First-principles data

[DFT-r2SCAN] LaPtNbO6 (Pc, monoclinic): calculated bandgap = 0.00 eV
[r2SCAN+U+rVV10] Pb2TiO3 (P4/mmm): calculated bandgap = 0.00 eV
[DFT-r2SCAN] GdIn2O4 (R-3m): site magnetic moment (max.) = 6.86 μB, net magnetization = 0.00 T, FM stabilisation energy against the most favourable competing order = -5 meV per magnetic atom
[DFT-r2SCAN] Hf3WN6 (Ibca, orthorhombic): formation energy = -1.45 eV/atom
[r2SCAN+U] FeSiP3O11 (R-3c, rhombohedral): formation energy = -2.47 eV/atom
[DFT-r2SCAN] Y7Zn2H10 (I4/mmm): reaction energy for H2 evolution = 2.38 eV per molecule, mass loss as H2 in the first decomposition step = 1.32 %
[r2SCAN+DMFT at 600 K with a fixed double counting] LiZnCo4Mo2N8 (P-42m, tetragonal), double counting: fixed, bands: r2scan, kelvin: 600: magnetic-ion PDOS normalized to the total DOS at the poorer DMFT gap edge (0 when the gap is absent or determined by a wide band) = 0.00 %
[r2SCAN+rVV10] Ag2CuSbO4 (P-1, triclinic): volume = 13.5 Å³ per atom
[r2SCAN+rVV10] Hg3(BH4)2Te2 (I213): formation energy = 0.01 eV/atom
[r2SCAN+rVV10] 2H-VS2 (P63/mmc): calculated direct gap Eg^dir = 0.77 eV
[DFT-r2SCAN] VCoB4 (R3m, rhombohedral): formation energy = -0.35 eV/atom
[DFT-r2SCAN] Ca3ScAlSb4 (P1): net magnetic moment μ = 0.00 Bohr magnetons per atom
[DFT-r2SCAN] trimanganese silicide (Mn3Si) (P6_3/mmc, hexagonal), (11-20) face: surface energy = 1.86 J m-2
[r2SCAN+rVV10] MgSbTe3 (C2/m, monoclinic), no spin: D_calc = 5.85 g cm⁻³, E_coh = 2.79 eV/atom, D(EF) = 0.028 per eV per atom
[DFT-r2SCAN] Mo3Al4B2 (C2/m, monoclinic): volume = 12.8 Å³ per atom
[DFT-r2SCAN] ZrTi2Ni3As (Cmcm): D_calc = 7.02 g cm⁻³, E_compound − E_competing phases = 224 meV per atom, E_coh = 5.07 eV/atom, D(EF) = 0.77 per eV per atom
[DFT-PBEsol] Mn2B5 (C2/m), (11-2) surface, no spin: surface energy = 2.69 J m-2
[DFT-r2SCAN] Nb2Mn2Fe2Si5 (Ibam, orthorhombic): modulus of rigidity = 106 GPa, E-modulus = 263 GPa
[r2SCAN+U+rVV10] TiSbO2 (Cmc21): volume = 15.2 Å³ per atom
[DFT-HSE06] In6ReO12 (R-3, rhombohedral): calculated bandgap = 1.52 eV
[r2SCAN+rVV10] GeTaSe4 (P-6m2, hexagonal) (remark: the magnetic order is undecided): net magnetic moment μ = 0.00 Bohr magnetons per atom
[r2SCAN+rVV10] Cu2CrNb2S6 (P-3m1, trigonal): formation energy = -0.93 eV/atom
[r2SCAN+rVV10] AgI (F-43m): D_calc = 5.63 g cm⁻³, E_compound − E_competing phases = 22 meV per atom, E_coh = 2.56 eV/atom; vs experiment: density 5.68 g/cm³ (miersite, zincblende); AgI (phase not stated): cohesive energy 453.23 kJ/mol (enthalpy of atomisation at 298.15 K)
[DFT-r2SCAN] NiPd4Cu3 (Im-3m, cubic): site magnetic moment (max.) = 1.23 μB, net magnetization = 0.00 T, absolute DOS spin polarization at EF = 0.00 %, FM stabilisation energy against the most favourable competing order = -62 meV per magnetic atom